Computed values

Crystal & Case & Functional & Remark & Result \\
\hline
Ag at an Ti site in a-TiN & mean of the per-site values & RPBE on r²SCAN geometries & not checked against measurements; a learned potential made the glass; only 2 sites gave a value; sites were chosen for an easy hop of the host's atom & binding energy with an adjacent titanium vacancy, positive when binding is favorable -0.35 eV \\
Ta at an Ti site in a-TiB$_{2}$ & mean of the per-site values & RPBE on r²SCAN geometries & not checked against measurements; a learned potential made the glass; sites were chosen for an easy hop of the host's atom & binding energy with an adjacent titanium vacancy, positive when binding is favorable 0.06 eV; migration barrier into a neighboring Ti vacancy 2.21 eV; vacancy-hop activation energy relative to Ti self-diffusion (migration barrier difference minus binding energy) 0.49 eV \\